Calculated properties

## RhPt2Ga8 in No. 12
r²SCAN results
bare conduction-electron plasma energy Ep: 4.65 eV
lowest bare plasma energy over all polarisations: 4.15 eV
lowest plasmon energy ħω_pl: 15.01 eV
−ε′/ε″ (633 nm): 0.08
solar absorptance of an opaque sample: 37 %
T_vis of a 10 nm film: 21 %

## FeIr2Ge4 in No. 12
r²SCAN results
average QTAIM charge of Fe: 0.28 e
average QTAIM charge of Ir: -0.81 e
average QTAIM charge of Ge: 0.34 e